DFT results

Task: estimate the r²SCAN + harmonic transition-state theory result for hydrogen interstitial migration in dititanium nitride (P4_2/mnm, #136) (over-barrier hopping only, direction not stated) (remark: not checked against measurements; rough, as the barrier is comparable to kT).
Answer: diffusion coefficient ratio D(²H)/D(¹H) at 100 °C 0.57, diffusion coefficient ratio D(²H)/D(¹H) at 400 °C 0.66 and diffusion coefficient ratio D(²H)/D(¹H) at 800 °C 0.69

Q: What does r²SCAN + harmonic transition-state theory give for hydrogen interstitial migration in Ta2AlC (P6_3/mmc, #194) (over-barrier hopping only, direction not stated) (remark: not checked against measurements)?
A: The diffusion coefficient ratio D(²H)/D(¹H) at 100 °C is 0.95, the diffusion coefficient ratio D(²H)/D(¹H) at 400 °C is 0.81 and the diffusion coefficient ratio D(²H)/D(¹H) at 800 °C is 0.75.

Task: estimate the r²SCAN + harmonic transition-state theory result for hydrogen interstitial migration in titanium aluminide (P4/mmm, #123) (over-barrier hopping only, direction not stated) (remark: not checked against measurements; run without spin, though r2SCAN would give the crystal moments).
Answer: diffusion coefficient ratio D(²H)/D(¹H) at 100 °C 1.17, diffusion coefficient ratio D(²H)/D(¹H) at 400 °C 0.88 and diffusion coefficient ratio D(²H)/D(¹H) at 800 °C 0.78

Task: estimate the r²SCAN + harmonic transition-state theory result for hydrogen interstitial migration in hafnium carbide (Fm-3m, #225) (quantum tunnelling not included) (remark: not checked against measurements; most of the impurity would be trapped at vacancies, so a measured diffusivity would be lower).
Answer: diffusion coefficient ratio D(²H)/D(¹H) at 100 °C 0.24, diffusion coefficient ratio D(²H)/D(¹H) at 400 °C 0.45 and diffusion coefficient ratio D(²H)/D(¹H) at 800 °C 0.58

Q: What does r²SCAN + harmonic transition-state theory give for H migration by the interstitial mechanism in Nb2N (P-31m) (no tunneling, direction unspecified) (remark: not checked against measurements; reaching this path from the most stable site may cost more)?
A: The diffusion coefficient ratio D(²H)/D(¹H) at 100 °C is 1.42, the diffusion coefficient ratio D(²H)/D(¹H) at 400 °C is 0.95 and the diffusion coefficient ratio D(²H)/D(¹H) at 800 °C is 0.81.

Q: What does r²SCAN + harmonic transition-state theory give for hydrogen interstitial migration in aluminum (Fm-3m, #225) (quantum tunnelling not included) (remark: this method missed its lab check on activation energies)?
A: The diffusion coefficient ratio D(²H)/D(¹H) at 100 °C is 0.72, the diffusion coefficient ratio D(²H)/D(¹H) at 400 °C is 0.74 and the diffusion coefficient ratio D(²H)/D(¹H) at 800 °C is 0.73.

Q: What does r²SCAN + harmonic transition-state theory give for hydrogen interstitial migration in TiAlN2 (I4_1/amd, #141) (over-barrier hopping only, direction not stated) (remark: not checked against measurements; most of the impurity would be trapped at vacancies, so a measured diffusivity would be lower)?
A: The diffusion coefficient ratio D(²H)/D(¹H) at 100 °C is 0.46, the diffusion coefficient ratio D(²H)/D(¹H) at 400 °C is 0.60 and the diffusion coefficient ratio D(²H)/D(¹H) at 800 °C is 0.66.

Q: What does r²SCAN + harmonic transition-state theory give for hydrogen interstitial migration in titanium trialuminide (I4/mmm, #139) (over-barrier hopping only, direction not stated) (remark: not checked against measurements)?
A: The diffusion coefficient ratio D(²H)/D(¹H) at 100 °C is 0.89, the diffusion coefficient ratio D(²H)/D(¹H) at 400 °C is 0.78 and the diffusion coefficient ratio D(²H)/D(¹H) at 800 °C is 0.74.